[r2SCAN meta-GGA] CuHgTe3Tl (space group Cm): K0 = 42 GPa
[DFT (PBEsol)] Hf2N2Se (space group P63/mmc): K0 = 173 GPa
[WC] SnTi3 (space group Pm-3m): K0 = 121 GPa
[DFT (PBEsol)] Ca3Ag2Sn (space group P4/mmm): K0 = 43 GPa
[PET-OMAD-S (machine-learned potential)] Pt5Rh3 (space group I-4m2): K0 = 268 GPa
[EAM (force field)] CoNi3 (space group P4/nmm): K0 = 180 GPa
[r2SCAN+D3(BJ)] Hf2PtS6 (space group P-3m1): K0 = 44 GPa
[r2SCAN meta-GGA] AlCo4GeMn2 (space group R-3m): K0 = 204 GPa
[MACE-MPA-0 (machine-learned potential)] Au3La2Ni2 (space group C2/m): K0 = 86 GPa
[DFT-LDA] LiBiS (space group P21/m): K0 = 27 GPa
[r2SCAN meta-GGA] L12 Ni3Sn (space group Pm-3m): K0 = 186 GPa
[PET-OMat-S (machine-learned potential)] HfIn4Ir5 (space group P4/mmm): K0 = 176 GPa
[PET-MAD-S 1.6 (machine-learned potential)] Ba3Ge2Zn2 (space group Immm): K0 = 34 GPa
[r2SCAN+rVV10] 2H-tungsten disulfide: K0 = 61 GPa; vs experiment: bulk modulus = 61 GPa
[DFT (PBEsol)] TaV6 (space group I4/mmm), lattice parameters set to TaNb6 values: K0 = 60 GPa
[r2SCAN meta-GGA] CsI5Zn2 (space group C2): K0 = 8 GPa